| compound | symmetry | system | functional | remark | ¹⁷O HFC principal value A_ii (lowest in magnitude) [MHz] | ¹⁷O A-tensor eigenvalue of intermediate magnitude [MHz] | principal component of A(¹⁷O) with the largest absolute value [MHz] | core correction A_1c to the ¹⁷O Fermi-contact hyperfine coupling [MHz] |
|---|---|---|---|---|---|---|---|---|
| polar orthorhombic HfO2 | Pca21 | lutetium substituting for hafnium, charge 0, spin 1/2, about C1 symmetry, nucleus: O with 3 Hf at 2.12 to 2.24 Å and 1 O at 2.34 Å, with the most spin | HSE06 hybrid DFT | a lower, rearranged state exists; the defect's images may have set the spin's place; the electron may be partly the host's own | 29.6 | 30.8 | -219 | 71.3 |
| monoclinic ZrO2 | - | rhodium substituting for zirconium, charge 0, spin 1/2, about C1 symmetry, nucleus: O with 1 Rh at 1.97 Å and 2 Zr at 2.17 to 2.21 Å, 1.97 Å from the atom with the most spin | HSE06 hybrid DFT | - | 8.28 | 10.7 | -44.4 | 13.7 |
| β-Ga2O3 | - | pair made of magnesium substituting for gallium and iron substituting for gallium, charge 0, spin 2, on the Ga site with 6 O at a mean 2.00 Å and the Ga site with 6 O at a mean 2.00 Å, about C1 symmetry, nucleus: O with 3 Ga at 1.86 to 2.07 Å and 1 Fe at 2.10 Å, 2.1 Å from the atom with the most spin | HSE06 hybrid DFT | - | -8.64 | -8.90 | -22.1 | 3.32 |
| alpha-Al2O3 | R-3c | pair made of nitrogen substituting for oxygen and magnesium substituting for aluminum, charge +3, spin 1/2, about C1 symmetry, nucleus: O with 3 Al at 1.83 to 1.90 Å and 1 Mg at 1.89 Å, 2.68 Å from the atom with the most spin | HSE06 hybrid DFT | - | -0.26 | -0.41 | -6.32 | 1.33 |
| HfZrO4 | Pc | Ti on Hf's site next to interstitial H, polar orthorhombic phase, Hf and Zr in alternate (001) planes, charge 0, spin 1/2, about C1 symmetry, nucleus: O with 1 H at 0.97 Å, 1 Ti at 2.15 Å, 1 Hf at 2.26 Å and 1 Zr at 2.33 Å, 2.15 Å from the atom with the most spin | HSE06 hybrid DFT | - | 0.71 | 4.23 | 4.39 | -0.28 |